Calculated properties

With RPBE on r2SCAN geometries, we obtain for a substitutional Fe dopant (Fe_Os) in hexagonal Os (P6₃/mmc, No. 194) an atomic magnetic moment of iron of 1.31 Bohr magnetons. With optB86b-vdW on r2SCAN geometries, we obtain for Fe diffusing interstitially in hexagonal Nb1 Si2 (P6₂22, No. 180) a Fe magnetic moment in the lowest-energy configuration of 0 Bohr magnetons. With optB86b-vdW on r2SCAN geometries, we obtain for a substitutional Fe dopant (Fe_W) in cubic W (Pm-3n, No. 223) (the lowest of the inequivalent sites) an atomic magnetic moment of iron of 1.49 Bohr magnetons. Calculations on Fe migration by the vacancy mechanism in IrAl (Pm-3m) (on Ir's site, paired with a vacancy of Ir) with RPBE on r2SCAN geometries yield a magnetic moment of Fe at the transition state of 0.57 Bohr magnetons.